| compound | space group | system | theory | remark | result |
|---|---|---|---|---|---|
| monoclinic hafnium(IV) oxide | No. 14 | hydrogen in an interstitial position next to nitrogen in an interstitial position, net spin moment: 1 μB for charge +1, 0 μB for charge 0, metastable defect configuration for charge +1 | HSE06 | one charge is never the lowest (negative U); such barriers missed their lab check, and real ones can be far lower | classical capture barrier from the configuration-coordinate curves (electron capture at charge +1) 2.26 eV; Marcus capture barrier (electron capture at charge +1) 1.20 eV |
| one oxygen atom introduced into the amorphous Ru50Ta50 structure | - | averaged over structural models, ZPE neglected | RPBE on rescaled r²SCAN geometries | not checked against measurements; a learned potential made the glass | solution energy at the most stable site (per atom, from triplet O2 gas) -2.74 eV |
| gas-phase dissociative electron attachment e⁻ + PhCF3 → Ph + CF3⁻ | - | parent molecule: trifluoromethylbenzene | r²SCAN-D4//ωB97X-D3(BJ) | not checked against measurements | thermochemical threshold energy at 0 K 2.85 eV |
| vacuum-separated ZrO2 (100) slab containing 8 cation planes and constructed from the non-centrosymmetric orthorhombic structure (space group Pca2_1) | - | polar c direction, relaxed lateral lattice parameters, as-cut area basis, both faces bare | r²SCAN+rVV10 | not checked against measurements; the film left that phase as it relaxed, and what it became depends on the search | spacing between cation layers 1 and 2 (counted from the surface, mean of both faces) 2.481 Å; spacing between cation layers 2 and 3 (counted from the surface, mean of both faces) 2.747 Å; spacing between cation layers 3 and 4 (counted from the surface, mean of both faces) 2.466 Å; spacing between cation layers 4 and 5 (counted from the surface, mean of both faces) 2.736 Å |
| AlN(0001) fully covered by NH2 and NH3 in a 3:1 ratio, one per top Al site | - | reaction N-H* + Ru(acac)3 → N-Ru(acac)2* + Hacac (Ru(acac)3 = tris(acetylacetonato)ruthenium), supercell area 1.00 nm², p_gas = 10 Pa | transition-state theory on optB88-vdW//r²SCAN+rVV10 | r2SCAN+rVV10 missed its lab check on sticking probabilities; a higher saddle may lie on the way; crowded by its periodic images; the polar slab has an unscreened field | log10 of the net rate per site in s⁻¹, ignoring competing reactions (150 °C) -5.1; log10 of the net rate per site in s⁻¹, ignoring competing reactions (250 °C) -5.0; log10 of the net rate per site in s⁻¹, ignoring competing reactions (350 °C) -5.0; log10 of the net rate per site in s⁻¹, ignoring competing reactions (450 °C) -4.9 |
| Al(acac)(CH₃)₂ on the Al/Ir-terminated IrAl(110) surface | - | acac: acetylacetonate | rev-vdW-DF2 | this method missed its lab check on binding energies; a bond is so stretched that an adsorbate may be little more than its pieces | harmonic free energy of adsorption at 10 Pa (200 °C) -0.13 eV; harmonic free energy of adsorption at 10 Pa (300 °C) 0.25 eV; harmonic free energy of adsorption at 10 Pa (400 °C) 0.62 eV |
| gaseous Ru(acac)2(CO)2 | - | name: bis(acetylacetonato)dicarbonylruthenium | ωB97M-V without VV10//ωB97X-D3(BJ) | - | dipole moment 2.97 D |
| an isolated pair of neutral O and Ca atoms | - | lowest electronic state found, the interaction energy over the bare nuclei's repulsion | scalar-relativistic r²SCAN | not checked against measurements | screening function (1.4 Å apart) -0.000781; screening function (1.5 Å apart) -0.00209 |
| Zn(C2H5)2 adsorbed on the Mo(110) surface precovered with 8.0 × 10^14 Cl atoms/cm² | - | slab area 1.12 × 10⁻¹⁴ cm² per cell | rev-vdW-DF2 | the layer rearranges into a higher form than its reference, and a lower one may exist | net Bader charge on the adsorbate -0.19 e; work function change on adsorption -0.06 eV; highest harmonic wavenumber of the adsorbate 3024 cm-1 |
| dissociative attachment process e + MoHCl → Cl⁻ + MoH in the gas phase | - | - | ωB97M-V//ωB97X-D3(BJ) | not checked against measurements | thermochemical threshold energy at 0 K 0.37 eV |
| bare amorphous InGaZnO4 | - | surface Zn atom (bonded to 3 O, and to Cl of the adsorbate; 1.8 Å below the adsorbate-free surface's top heavy atom) beside intact adsorbed SiH2Cl2, coverage 0.86 per nm² | r²SCAN ΔSCF on r²SCAN+rVV10 geometries | its lab check passed, but had no case like this; one small patch, and a learned potential made the glass; at best metastable, as a reacted form is lower | core-level Zn 2p3/2 binding-energy shift (relative to the substrate's own line) 0.70 eV; initial-state part of the Zn 2p3/2 shift (relative to the substrate's own line) 0.67 eV; final-state (screening) part of the Zn 2p3/2 shift (relative to the substrate's own line) 0.03 eV |
| amorphous SiO2 film surface with an areal OH density of 4.1/nm² | - | reaction O-[C3H9Si]* + Mo(NtBu)2(NMe2)2 → O-Mo(NtBu)2(NMe2)* + [C3H9Si]NMe2 (Mo(NtBu)2(NMe2)2 = bis(tert-butylimido)bis(dimethylamido)molybdenum) at a full inhibitor layer of (dimethylamino)trimethylsilane (bound by SiMe3(NMe2) + H* → SiC3H9* + C2H7N; 2.8 per nm²), less one molecule per cell,, 1.45 nm² of surface per supercell | r²SCAN+rVV10 | an unconfirmed saddle; one patch of a glass that a learned potential made; the slab has a lower form | reacting Si-N distance at the transition state 2.41 Å; reacting Mo-O distance at the transition state 3.65 Å; reacting Si-O distance at the transition state 1.75 Å; reacting Mo-N distance at the transition state 2.07 Å |
| H transfer from adsorbed CH3CHCH2 to the Mo/Si-terminated tetragonal MoSi2(110) surface to give CH3CHCH* and H* | - | - | optB88-vdW//rev-vdW-DF2 | the same calculation in rev-vdW-DF2 missed its lab check | activation barrier from the adsorbed reactant 0.61 eV; energy of the transition state relative to the gas-phase reactant -0.54 eV |
| host Ga-O bond close to the interface of an amorphous HfO2 film on amorphous InGaZn4O7 | - | 2.1 Å into the amorphous InGaZn4O7 from interface 1, total charge 0, reaction: Ga-O + H2 → Ga-H + H-O | HSE06 | one path at one site in one model; not checked against measurements | energy of the initial state relative to the neutral site alone and H2 in the gas 1.16 eV; energy of the transition state relative to the neutral site alone and H2 in the gas 1.43 eV |
| amorphous In2O3 | - | O atom (bonded to 4 In; to 3 In without the defect; 2.66 Å from the defect) at an O vacancy holding one H (charge +1; as H on metal; the missing O was bonded to 3 In; nearest metals In at 1.6 Å, In at 2.2 Å, In at 2.4 Å, In at 3.1 Å and In at 3.8 Å) | r²SCAN | not checked against measurements; a learned potential made the glass; includes a lasting rearrangement of the glass; without the cell's charged background, about 0.2 eV higher per unit of positive charge; with the core hole its sign may differ | initial-state O 1s binding-energy shift (relative to its element's mean in the defect-free film) 0.17 eV; initial-state O 1s binding-energy shift (relative to the same atom without the defect) 0.15 eV |
| Pca2₁ ZrO2 with 12.5% Cr on cation sites, compensated by vacancies on 3.12% of O sites | - | 0 GPa, Zr28Cr4O62 quasirandom supercell, single configuration | r²SCAN+rVV10 | - | mean Bader charge of Cr 1.88 e; mean Bader charge of Zr 2.68 e; mean Bader charge of O -1.33 e |
| Al7BN8 | Cm | Y on B's site, an ordered alloy | r²SCAN with HSE06 band edges | a further charge may be stable | highest stable charge 1 e |
| amorphous In-Ga-Zn-O (In:Ga:Zn = 1:3:6) | - | Zn atom (bonded to 4 O at 1.91 to 2.13 Å), quenched structure 1, no defects | HSE06 on r²SCAN geometries | such values missed their lab check; a learned potential made the glass | quadrupole coupling C_Q of ⁶⁷Zn 30.1 MHz |
| diamond cubic Si | Fd-3m | Pd on Si's site next to interstitial H, charge +1, atom: Si with 1 H at 1.63 Å, 3 Si at 2.32 to 2.36 Å and 1 Pd at 2.48 Å, 1.6 Å from the defect | r²SCAN ΔSCF | such values missed their lab check; one k-point can split like atoms by about 0.3 eV; the frozen core may make Si's shifts 10 to 20% too large; less sure, as charge may have moved towards the hole | final-state (screening) part of the Si 2p shift (relative to the perfect crystal) -0.03 eV |
| nitrogen-on-oxygen substitutional defect in amorphous indium-gallium-zinc oxide (In:Ga:Zn molar ratio of 1:4:1) | - | on a threefold-coordinated O site with Ga neighbors at 1.83, 1.92 and 2.15 Å in the pristine host | r²SCAN | a learned potential made the glass; not checked against measurements, and a related check on crystals missed; a single hole may be bound too weakly; one site in one model; includes a lasting rearrangement of the glass | effective correlation energy U -0.16 eV |
| reaction WF6* + SiCl3* → WF5* + SiCl3F* on the Si-terminated tetragonal WSi2(112) surface | - | - | rev-vdW-DF2 | this method puts whole depositions too far uphill | reaction energy (each species adsorbed separately) 0.01 eV |
| Ti(CH3CH(CH3)O)2(NH3) adsorbed on N/Ti-terminated TiN(100) | - | - | rev-vdW-DF2 | - | Ti-N bond length within the adsorbate 2.28 Å |
| aqueous cleavage of the Si-O bond of Si(CH3)3-OSi(OH)3 (a cluster model of a silylated oxide or low-k film) by H2O2 (keeping its O-O bond) | - | associative attack at 1 molar etchant, with 3 more water molecules included explicitly | LC-ωPBE-D3(BJ)/SMD//B3LYP-D4 | this method missed its lab check | Gibbs energy of the reactant complex relative to the separated reactants (25 °C) 20.3 kJ/mol; Gibbs energy of the intermediate relative to the separated reactants (adduct, 25 °C) 140.8 kJ/mol; Gibbs energy of the product complex relative to the separated reactants (25 °C) 43.2 kJ/mol |
| the reaction Rh(CO)2* → Rh(CO)* + CO* on Rh(211) | - | - | r²SCAN+rVV10//rev-vdW-DF2 | this method puts whole depositions too far uphill; the slab's lower magnetic state isn't used | reaction energy (each species adsorbed separately) -0.10 eV |